{"formula": "clean AlN(10-10) surface", "case": "C atom (bonded to 3 H and Si; one of 6 alike) of intact adsorbed SiMe3(NHSiMe3), adsorbate coverage of 0.59 per nm²", "xc": "r²SCAN ΔSCF on r²SCAN+rVV10 geometries", "remark": "not checked against measurements; at best metastable, as a reacted form is lower", "core-level C 1s binding-energy shift (relative to C bonded to 3 H and Si in gaseous SiMe3(NHSiMe3)) [eV]": 0.55, "initial-state part of the C 1s shift (relative to C bonded to 3 H and Si in gaseous SiMe3(NHSiMe3)) [eV]": 1.45, "final-state (screening) part of the C 1s shift (relative to C bonded to 3 H and Si in gaseous SiMe3(NHSiMe3)) [eV]": -0.90}
{"formula": "otherwise unpassivated InN(11-20) surface", "case": "reaction CH3* + H* → CH4(g) (recombinative desorption) at two bonded surface atoms (In-CH3 and N-H), lateral cell area of 1.40 nm²", "xc": "HSE06-D3(BJ)//r²SCAN+rVV10", "remark": "r2SCAN+rVV10 missed its lab check on barriers; a higher saddle may lie on the way; the saddle covers only a later part of the step; the saddle covers only part of the step; the surface rearranged as it relaxed", "reverse barrier (from the adsorbed products) [eV]": 0.93}
{"formula": "alpha-quartz SiO2", "sg": "P3221", "case": "S on O's site next to interstitial Cu, charge 0, spin 1/2, about C1 symmetry, nucleus: Cu with 2 O at 2.15 to 2.22 Å, 1 S at 2.22 Å and 1 Si at 2.26 Å, part of the defect and with the most spin", "xc": "DD-PBE0 on HSE06 geometries", "remark": "not checked against measurements; this charge is never the stable one", "quadrupole coupling eQVzz/h of ⁶³Cu [MHz]": -27.8}
{"formula": "lone Mn adatom at a square-microfaceted A step on Cu(111)", "xc": "transition-state theory on r²SCAN+rVV10", "remark": "this method missed its lab check on barriers; only a scale, as the barrier is under 3 kT", "rate per path of hopping on the terrace (25 °C) [s⁻¹]": 4.4e+11, "rate per path of hopping on the terrace (100 °C) [s⁻¹]": 5.7e+11, "rate per path of hopping on the terrace (250 °C) [s⁻¹]": 7.6e+11, "rate per path of hopping on the terrace (400 °C) [s⁻¹]": 8.9e+11}
{"formula": "clean TiN(100)", "case": "one impact of a neutral 25 eV Kr atom, perpendicular impact, aimed 1.08 Å laterally from a surface N at the very top and 1.12 Å from a Ti atom 0.2 Å beneath the top, 0 K slab, at the instant of greatest force on the projectile", "xc": "RPBE on r²SCAN geometries", "remark": "not checked against measurements; one trajectory, not a mean", "potential energy (relative to the slab at rest and the projectile far away) [eV]": 12.84}
{"formula": "indium on the aluminum site near the interface of a-Al2O3 on a-In3GaZn2O8", "case": "a-Al2O3 side, 1.0 Å from interface 2, site with 5 O nearest neighbors", "xc": "r2SCAN", "remark": "one site in one model; shallow levels aren't counted", "stable charge across the gap of amorphous In3GaZn2O8 [e]": 0.00}
{"formula": "second transition state in the aqueous cleavage of the Si-O bond of Si(OH)F2-OH by HO2⁻ (keeping its O-O bond)", "case": "3 further explicit waters, etchant at 1 mol/L, associative path; at this point: Si-O breaks and H transfer", "xc": "ωB97M-V/SMD//B3LYP-D4", "Si-O Wiberg bond order (bond to the leaving group)": 0.15, "intrinsic atomic orbital charge on the central Si [e]": 2.00, "intrinsic atomic orbital charge on the leaving O [e]": -0.80}
{"formula": "InSb (F-43m) with Si on 6.25% of the Sb sites (9.0×10²⁰ cm⁻³)", "case": "periodic array of neutral dopants, at the undoped r2SCAN+rVV10 lattice, no spin-orbit coupling", "xc": "LAK on r²SCAN geometries", "remark": "not checked against measurements", "Fermi level below the valence band edge [eV]": 0.298, "Fermi level below the conduction band edge [eV]": 0.646}